Computed values

[DFT-HSE06] CaIrPtSi2 (No. 129): theoretical E_gap = 0.0 eV
[DFT-r2SCAN] BaSr2TeS2 (No. 9) (remark: doubtful): conduction-band effective mass = 0.42 m0
[r2SCAN+SOC] TiNbIr2SiGe (No. 187), superlattice with a 2 + 2 repeat (remark: doubtful: the cell's symmetry or starting geometry may have kept it from a lower structure): ΔHf = -0.8 eV atom⁻¹
[MS2] CMo2 (No. 164): average DOS within approximately ±0.4 eV of the Fermi level = 0.535 states/eV per atom